First-principles data

| Formula | System | Method | Remark | Infrared intensity (per cell, field normal to the surface) [km/mol] |
|---|---|---|---|---|
| otherwise H-covered Si(001)-2×1 | band of the Si-H stretch of SiH2 bonded to C and Ge (2 modes per cell) at the reacting site after the step SiH3CH3(g) → SiH2CH3* + H* (at the two atoms of one dimer (bare Ge and bare Ge)), 2.4 nm² cell | rev-vdW-DF2 | not checked against measurements; the product may have lower forms | 33 |